First-principles data

Compound & Symmetry & Theory & Result \\
\hline
Ti3IrGa2 & P4/mmm & r2SCAN & colour CIELAB (L*) 79; colour CIELAB (a*) 1; colour CIELAB (b*) 4; colour CIELAB (C*) 4 \\
Gd$_2$(CN$_2$)NBr & Cmmm, no. 65 & r2SCAN & magnetic moment 0.00 μB/atom \\
C$_{11}$H$_{11}$N$_3$O$_6$S & Cc, no. 9 & r²SCAN+rVV10 & electrons per atom (filled shells, N 2p) 3.0; band centre from the valence band top (filled shells, N 2p) -6.73 eV; electrons per atom (filled shells, S 3p) 1.5; band centre from the valence band top (filled shells, S 3p) -6.93 eV \\
Ag3Au6Ga & P21/m & r2SCAN & mean Bader charge (Ag) 0.22 e; mean Bader charge (Au) -0.24 e; mean Bader charge (Ga) 0.76 e \\
KHgAs (potassium mercury arsenide) & P6$_3$/mmc, no. 194 & r²SCAN+rVV10 & reflectance (450 nm) 41 %; reflectance (550 nm) 31 %; reflectance (633 nm) 29 %; reflectance (650 nm) 29 % \\
Ca$_5$GeSe$_6$ & C2/m, no. 12 & r2SCAN & r2SCAN gap without the coupling 2.51 eV \\
Li$_6$NI$_3$ & I4/m, no. 87 & r2SCAN & mean Bader charge (Li) 0.89 e; mean Bader charge (N) -2.51 e; mean Bader charge (I) -0.94 e \\
La-Zn-Sn compound La$_2$Zn$_5$Sn & Cmcm, no. 63 & r2SCAN & field gradient Vzz (Sn) -7.93 ×10²¹ V/m²; field gradient's asymmetry (Sn) 0.34 \\
La$_4$GaTeS$_2$ & P2/m, no. 10 & r²SCAN+rVV10 & electrons per atom (filled shells, Ga 4p) 2.2; band centre from the Fermi level (filled shells, Ga 4p) -0.81 eV; electrons per atom (filled shells, Te 5s) 1.5; band centre from the Fermi level (filled shells, Te 5s) -11.89 eV; electrons per atom (filled shells, Te 5p) 4.3; band centre from the Fermi level (filled shells, Te 5p) -3.61 eV \\
V$_3$InSb$_5$ (vanadium indium antimonide) & P6/mmm, no. 191 & r²SCAN+rVV10 & plasma frequency 2.69 eV; rms Fermi velocity 3.52 ×10⁵ m/s; resistivity times mean free path 25.6 ×10⁻¹⁶ Ω m²; lowest plasma frequency 1.86 eV; highest plasma frequency 3.02 eV; resistivity times mean free path along best axis 21.0 ×10⁻¹⁶ Ω m² \\
Sr2PdIn2Sn4 & I4/mmm & r2SCAN & interband ε2 (0.5 eV) 98; interband ε2 (0.75 eV) 41; interband ε2 (1 eV) 24; interband ε2 (1.25 eV) 26; interband ε2 (1.5 eV) 28; interband ε2 (2 eV) 23 \\
CuP$_4$O$_{11}$ & P$\bar{1}$, no. 2 & r²SCAN+U & magnetisation 0.059 T \\